Computed values

PBEsol+U+V run on Fe11O16 in Cc, no. 9, element: Fe finished: average linear-response Hubbard U = 6.30 eV, average intersite interaction V with the ligands from linear-response theory = 1.11 eV, d character of the VBM (PBEsol+U+V) = 19 %
PBEsol+U+V run on CuFeRh2O5 in P-6m2, no. 187, element: Fe finished: average linear-response Hubbard U = 6.53 eV, average intersite interaction V with the ligands from linear-response theory = 1.35 eV, d character of the VBM (PBEsol+U+V) = 77 %
PBEsol+U+V run on Y2CuMnO5 in Pmn21, element: Mn finished: average linear-response Hubbard U = 7.00 eV, average intersite interaction V with the ligands from linear-response theory = 1.16 eV, d character of the VBM (PBEsol+U+V) = 76 %
PBEsol+U+V run on CuBeO2 in P42/mmc, no. 131, element: Cu finished: average linear-response Hubbard U = 9.18 eV, average intersite interaction V with the ligands from linear-response theory = 0.98 eV, d character of the VBM (PBEsol+U+V) = 11 %
PBEsol+U+V run on CuFeInO4 in P2/m, no. 10, element: Fe finished: average linear-response Hubbard U = 6.06 eV, average intersite interaction V with the ligands from linear-response theory = 1.12 eV, d character of the VBM (PBEsol+U+V) = 16 %
PBEsol+U+V run on monoclinic V2O3, element: V finished: average linear-response Hubbard U = 6.06 eV, average intersite interaction V with the ligands from linear-response theory = 1.10 eV, d character of the VBM (PBEsol+U+V) = 51 %
PBEsol+U+V run on CoFeSc2GaO7 in P63mc, no. 186, element: Fe finished: average linear-response Hubbard U = 6.25 eV, average intersite interaction V with the ligands from linear-response theory = 1.26 eV, d character of the VBM (PBEsol+U+V) = 20 %